DFT results

Crystal  Symmetry  Theory  Remark  Result
orthorhombic CrPd3As2  Ibam  r2SCAN+rVV10  -  density of states within about 0.4 eV of the Fermi level 0.464 states/eV per atom; spin polarisation near the Fermi level -27.76 %; largest spin moment on one atom 2.558 μB
orthorhombic Ti2NbN3  Immm  BLYP  doubtful: it includes the strain energy of another functional's geometry  formation energy -1.41 eV/atom
monoclinic CaO6I2  C2/c  r2SCAN+rVV10  -  mean electron effective mass 0.80 m_e
orthorhombic W2RuCo5  Amm2  PET-OMat-S (machine-learned potential)  without LO-TO splitting  highest zone-center phonon frequency 294 cm-1